Computed values

HSE predicts that carbon substituting for oxygen complexed with tantalum substituting for hafnium in monoclinic HfO₂ (charge 0, spin 1/2, on the O site with 4 Hf at a mean 2.20 Å, about C1 symmetry, nucleus: O with 4 Hf at 2.14 to 2.23 Å, 2.75 Å from the atom with the most spin) (remark: this charge is never the stable one) has an a_iso(¹⁷O) of -5.29 MHz, a ¹⁷O dipolar hyperfine coupling T (A∥ = a_iso + 2T) of -3.12 MHz, a quadrupolar coupling constant χ of oxygen-17 of -0.72 MHz, a quadrupolar asymmetry parameter ηQ of 0.41, a site spin magnetisation (Voronoi-cell integration) of 0.018 electrons and a PAW-sphere s spin population of the atom of 0.001 electrons. r²SCAN on HSE06 geometries gives yttrium substituting for aluminum complexed with yttrium substituting for aluminum in corundum (Al₂O₃) (charge +2, spin 1, about C1 symmetry, nucleus: O with 3 Al at 1.89 to 2.01 Å and 1 Y at 2.52 Å, 7.33 Å from the atom with the most spin) (remark: in a test radical the isotropic part was over 25% off the all-electron value) an a_iso(¹⁷O) of -36.7 MHz and a ¹⁷O dipolar hyperfine coupling T (A∥ = a_iso + 2T) of -42.4 MHz. PBEsol on HSE06 geometries predicts that chlorine substituting for oxygen complexed with scandium substituting for zirconium in monoclinic ZrO₂ (charge -1, spin 1/2, on the O site with 3 Zr at a mean 2.09 Å, about C1 symmetry, nucleus: O with 4 Zr at 2.11 to 2.30 Å, 2.11 Å from the atom with the most spin) has an a_iso(¹⁷O) of 2.19 MHz, a ¹⁷O dipolar hyperfine coupling T (A∥ = a_iso + 2T) of -5.64 MHz, a quadrupolar coupling constant χ of oxygen-17 of -0.32 MHz and a site spin magnetisation (Voronoi-cell integration) of 0.065 electrons.